Computed values

Calculations on Br5KPb2 (space group I4/mcm, #140) with DFT (PBE) (remark: doubtful) yield an electron band mass of 0.51 mₑ.

With DFT (PBE), we obtain for Hf4N5Nb (space group I4/mmm, #139) (-2.4% biaxial strain parallel to (100)) (remark: doubtful) an electronic density of states near the Fermi level (within about 0.2 eV) of 0.335 states/eV per atom.